First-principles data

## As4 Fe1 Mn3 Sr2 [P3m1, #156]
PBE results
crystallographic density D$_x$: 5.28 g/cm³
energy relative to competing phases: 91 meV atom⁻¹
cohesion energy: 3.69 eV atom⁻¹
electronic DOS g(E$_F$): 0.43 per eV per atom

## Al2 Be1 O4 [Fd$\bar{3}$m, #227]
r2SCAN results
crystallographic density D$_x$: 3.71 g/cm³
energy relative to competing phases: 54 meV atom⁻¹
cohesion energy: 6.37 eV atom⁻¹
measured: Al2 Be1 O4 (chrysoberyl, Pnma): density 3.7 g/cm³ (from specific gravity)

## tetragonal perovskite SrHfO$_3$
r2SCAN results
crystallographic density D$_x$: 7.63 g/cm³
energy relative to competing phases: 7 meV atom⁻¹
cohesion energy: 6.98 eV atom⁻¹
measured: SrHfO3 (orthorhombic perovskite, Pnma): density 7.6 g/cm³

## CrVO3 [R3m]
r2SCAN+U results
crystallographic density D$_x$: 4.82 g/cm³
energy relative to competing phases: 147 meV atom⁻¹
electronic DOS g(E$_F$): 0.26 per eV per atom

## LiNbO3-type FeScO$_3$
r2SCAN+U results
crystallographic density D$_x$: 4.54 g/cm³
energy relative to competing phases: 31 meV atom⁻¹

## H2 O2 Sr1 [Pnma, #62]
r2SCAN results
crystallographic density D$_x$: 3.47 g/cm³
energy relative to competing phases: -53 meV atom⁻¹
cohesion energy: 4.40 eV atom⁻¹

## B1 Ba1 La1 Mg1 O5 [P4bm, #100]
r2SCAN results
crystallographic density D$_x$: 5.51 g/cm³
energy relative to competing phases: 14 meV atom⁻¹
cohesion energy: 6.30 eV atom⁻¹

## Al1 O3 Y1 [Pnma, #62]
r2SCAN results
crystallographic density D$_x$: 5.35 g/cm³
energy relative to competing phases: -2 meV atom⁻¹
cohesion energy: 6.89 eV atom⁻¹
measured: density 5.37 g/cm³ (perovskite, single crystal)

## Ba2InO3Br [P4/nmm]
r2SCAN results
crystallographic density D$_x$: 6.06 g/cm³
energy relative to competing phases: -23 meV atom⁻¹
cohesion energy: 4.82 eV atom⁻¹

## hetaerolite (ZnMn$_2$O$_4$)
r2SCAN results
crystallographic density D$_x$: 5.28 g/cm³
energy relative to competing phases: -29 meV atom⁻¹
cohesion energy: 4.75 eV atom⁻¹
measured: density 5.18 g/cm³ (hetaerolite)

## Os1 P1 Ti1 [P$\bar{6}$2m, #189]
r2SCAN results
crystallographic density D$_x$: 10.77 g/cm³
energy relative to competing phases: 19 meV atom⁻¹
cohesion energy: 6.31 eV atom⁻¹
electronic DOS g(E$_F$): 0.80 per eV per atom

## Al1 Co1 Mn2 [Fm$\bar{3}$m, #225]
r2SCAN results
crystallographic density D$_x$: 6.28 g/cm³
cohesion energy: 4.01 eV atom⁻¹
electronic DOS g(E$_F$): 0.36 per eV per atom

## Ba2AlF7 [P42/m]
PBE results
crystallographic density D$_x$: 4.08 g/cm³
energy relative to competing phases: 25 meV atom⁻¹
cohesion energy: 5.29 eV atom⁻¹

## LaMnAsO [Cmcm]
r2SCAN+rVV10 results
crystallographic density D$_x$: 6.40 g/cm³
energy relative to competing phases: 371 meV atom⁻¹
cohesion energy: 5.25 eV atom⁻¹
electronic DOS g(E$_F$): 0.09 per eV per atom

## B1 Ba1 Mg1 O5 Y1 [P4bm, #100]
r2SCAN results
crystallographic density D$_x$: 5.18 g/cm³
energy relative to competing phases: 61 meV atom⁻¹
cohesion energy: 6.33 eV atom⁻¹

## Be4Co3S7 [R3m]
r2SCAN results
crystallographic density D$_x$: 3.27 g/cm³
energy relative to competing phases: 36 meV atom⁻¹
cohesion energy: 4.46 eV atom⁻¹